First-principles data

formula & symmetry & method & result \\
\hline
AuInTe2 & I-42m & r²SCAN & mass per unit volume 6.74 g/cc; energy relative to the most stable decomposition products -18 meV per atom; cohesion energy 2.92 eV per atom \\
V$_{5}$O$_{6}$ & P3$_{1}$12, trigonal & r²SCAN & mass per unit volume 5.25 g/cc; energy relative to the most stable decomposition products 6 meV per atom; cohesion energy 6.13 eV per atom \\
NiCoSnO5 & P-1 & r2SCAN+U+rVV10 & ΔH$_{f}$ -1.25 eV per atom \\
Ga$_{2}$Ni$_{7}$Mn$_{3}$Y$_{6}$ & C2/m, monoclinic & r²SCAN & mass per unit volume 6.88 g/cc; energy relative to the most stable decomposition products 91 meV per atom; cohesion energy 4.38 eV per atom; electronic DOS g(E$_{F}$) 0.68 per eV per atom \\